Calculated properties

Calculations on the reaction O-H* + SiMe3(NMe2) → O-SiMe3* + HNMe2 (first ligand exchange) on amorphous Al$_{2}$O$_{3}$ with 7.2 OH/nm² (cell cross-section 1.11 nm² parallel to the surface) with r2SCAN+rVV10 (remark: one patch of a glass that a learned potential made; the saddle may be that of another motion) yield a zero-point correction to the activation barrier (from the adsorbed state) of 0.04 eV and a zero-point correction to the transition-state energy (relative to the separated reactants) of 0.04 eV.